{"compound": "amorphous InGaZnO4 of low density (5.24 g/cm³)", "system": "O atom (bonded to 2 In and 1 Zn; 3.21 Å from the defect) at interstitial H (charge -1; as H on metal; nearest metals Ga at 1.6 Å, Zn at 3.1 Å, Zn at 3.2 Å, Ga at 3.2 Å and Zn at 3.3 Å)", "method": "HSE06 on r2SCAN geometries", "remark": "such values missed their lab check; a learned potential made the glass; usually not the lowest form at this charge", "¹⁷O quadrupolar coupling constant C_Q [MHz]": 5.31}
{"compound": "amorphous TiO2 surface bearing 4.1 OH groups per nm²", "system": "reaction O-H* + Ru(tmm)(CO)3 → O-Ru(CO)3(tmm·H)* (Ru(tmm)(CO)3 = tricarbonyl(trimethylenemethane)ruthenium) at a full inhibitor layer of bis(dimethylamino)dimethylsilane (bound by SiMe2(NMe2)2 + H* → SiC4H12N* + C2H7N; 2.0 per nm²), 1.46 nm² cell, gas at 10 Pa", "method": "transition-state theory on r2SCAN+rVV10", "remark": "not checked against measurements; an unconfirmed saddle; one patch of a glass that a learned potential made; the product can fall back, so it assumes a further step that takes 1 s; with estimated vibrations", "log10 of the net turnover frequency in s⁻¹ at 150 °C, neglecting competing reactions": -11.9, "log10 of the net turnover frequency in s⁻¹ at 250 °C, neglecting competing reactions": -12.0, "log10 of the net turnover frequency in s⁻¹ at 350 °C, neglecting competing reactions": -12.3}
{"compound": "amorphous HfO2 with 6.7 OH per nm²", "system": "reaction [C4H10O3P]H* + Ru(EtCp)2 → [C4H10O3P]Ru(EtCp)* + EtCpH (Ru(EtCp)2 = bis(ethylcyclopentadienyl)ruthenium) at a full inhibitor layer of butylphosphonic acid (bound by BuPO3H2 + OH* → PC4H10O3* + H2O; 3.3 per nm²), 1.19 nm² cell, gas at 10 Pa", "method": "transition-state theory on optB88-vdW//r2SCAN+rVV10", "remark": "not checked against measurements; from a constrained structure, not a true saddle; one patch of a glass that a learned potential made; with estimated vibrations", "log10 of the net turnover frequency in s⁻¹ at 150 °C, neglecting competing reactions": -21.8, "log10 of the net turnover frequency in s⁻¹ at 250 °C, neglecting competing reactions": -18.0, "log10 of the net turnover frequency in s⁻¹ at 350 °C, neglecting competing reactions": -15.4}
{"compound": "amorphous In-Ga-Zn-O (In:Ga:Zn = 3:1:2)", "system": "In atom (neighbours O at 2.05, 2.15, 2.16 and 2.30 Å; H at 1.85 Å; nearest metal In at 3.22 Å; 1.85 Å from the defect) at an O vacancy holding two H (charge 0; as two H on metals; the missing O was bonded to 2 In, 1 Ga and 1 Zn; nearest metals In at 2.1 Å, In at 2.1 Å, Ga at 2.3 Å, Zn at 2.8 Å and Ga at 3.3 Å)", "method": "r2SCAN", "remark": "not checked against measurements; a learned potential made the glass; includes a lasting rearrangement of the glass; with the core hole its sign may differ", "In 1s binding energy shift in the initial-state approximation, relative to the In mean in the pristine film [eV]": 0.30, "In 1s binding energy shift in the initial-state approximation, relative to the same atom without the defect [eV]": 0.24}
{"compound": "zinc-blende SiGe", "space_group": "F-43m", "system": "Ir on Si's site, an ordered alloy, in its lowest form at each charge", "method": "DD-r2SCAN", "remark": "not checked against measurements", "relaxation volume ΔV_rel of the 0 charge state [Å^3]": -0.2, "lowest (most negative or least positive) strain derivative of the formation energy among defect orientations, (001) biaxial tension, q = 0 [meV/%]": -38, "largest (most positive or least negative) strain derivative of the formation energy among defect orientations, (001) biaxial tension, q = 0 [meV/%]": 21, "strain sensitivity of the defect formation energy under [110] uniaxial tensile stress, signed minimum over orientations (q = 0) [meV/%]": -60, "strain derivative of the defect formation energy for uniaxial stress along [110] (tensile strain positive), charge state 0, maximum over defect orientations [meV/%]": 24}
{"compound": "gas-phase reaction cyclo[CH2CH2CH2CH2CH2CH2] → cyclo[CH2CH2CH2CH2CH2CH] + H", "method": "a collision-limit estimate on PBE0-D3(BJ) with Lindemann falloff", "remark": "not checked against measurements", "log k upper limit (base 10, k in s⁻¹) at 300 °C and 100 Pa N2": -17.9}
{"compound": "α-cristobalite SiO2(101) with 4.9 single silanols per nm²", "system": "recoil ejection of O from the surface, kick along the outward normal to the O atom, which has 2 O-Si bonds to the surface and lies 1.50 Å below the highest atom, 1.63 nm² cell at 0 K, one trajectory after a recoil of 12.07 eV", "method": "r2SCAN molecular dynamics", "upward displacement of the O atom at 74.07 fs [angstrom]": 3.50, "upward displacement of the O atom at 98.07 fs [angstrom]": 4.01}
{"compound": "the product complex of the gas-phase ligand exchange TaI5 + Al(CH3)3 → Ta(CH3)I4 + Al(CH3)2I", "system": "singlet", "method": "r2SCAN-D4//ωB97X-D3(BJ)", "remark": "not checked against measurements", "relative enthalpy at 298 K (vs. separated reactants) [kJ/mol]": -82.4}
{"compound": "layered hexagonal AlN alloyed with La (16.7% of the cation sublattice), flat layers imposed", "system": "clamped to the wurtzite phase's (0001) plane at +1% biaxial strain, one quasi-random Al40La8N48 cell", "method": "r2SCAN+rVV10", "mean Al charge state from Bader partitioning, positive for electron loss [e]": 2.49, "mean La charge state from Bader partitioning, positive for electron loss [e]": 1.81, "mean N charge state from Bader partitioning, positive for electron loss [e]": -2.38}
{"compound": "CH3CH(CH3)NC(CH3)NC(CH3)CH3(ads) → CH3CH(CH3)NC(CH3)NC(CH2)CH3(ads) + H(ads) on CoSi(100) with mixed Co/Si termination", "method": "RPBE//rev-vdW-DF2", "E_TS − E_IS, with the adsorbed reactant as initial state [eV]": 0.28, "E_TS relative to the gas-phase reactant [eV]": -0.33}
{"compound": "charge-compensated Y/Si co-doped polar orthorhombic ZrO2 (Pca2_1) with Y on 12.5% and Si on 6.25% of cation sites and vacancies on 3.12% of O sites", "system": "stress-free, one quasi-random Zr26Y4Si2O62 cell, lowest unconstrained path found for polarization reversal in 32 formula units", "method": "HSE06 on r2SCAN+rVV10 geometries", "calculated electronic band gap (at the transition state) [eV]": 4.91}
{"compound": "subsurface interstitial H under the Al/Ir-terminated IrAl(110) surface", "system": "the most weakly bound atom of an adsorbed layer of 9.8 H atoms/nm² (5 per cell), with the others left on the surface, most stable site up to 2.15 Å deep", "method": "rev-vdW-DF2", "perpendicular height of hydrogen measured from the outermost atoms of the clean surface [angstrom]": -0.62, "distance from the hydrogen atom to its nearest iridium neighbor [angstrom]": 1.75, "distance from the hydrogen atom to its nearest aluminum neighbor [angstrom]": 1.91, "distance between H and its nearest H neighbour in the adsorbed layer [angstrom]": 2.80, "QTAIM charge of H [e]": -0.40}